Simulation summary

Crystal, Symmetry, System, Method, net magnetization [μ_B/atom]
Rh4CoAl5 intermetallic, P4/mmm, "(1 0 1) surface plane, film 11.6 angstroms in thickness", DFT-LDA, 0.0
Fe4Ni intermetallic, R-3m, "(10-11) surface plane, film 6.3 angstroms in thickness", DFT-LDA, 2.3